Compound; Symmetry; Theory; Signed spin polarisation of the current (majority +, minority −) [%]; Smallest principal plasma frequency [eV]; Largest principal plasma frequency [eV]; ρλ [10⁻¹⁶ Ω m²]; ρλ along the best axis [10⁻¹⁶ Ω m²]; Resistivity–mean free path product along the least favorable axis [10⁻¹⁶ Ω m²]
PaTcGe; Pnma; DFT-r2SCAN; 0.00; 1.33; 1.97; 51.4; 36.0; 74.8
B4Ru4Th; No. 142; DFT-r2SCAN; 0.00; 1.24; 1.76; 76.2; 64.1; 84.2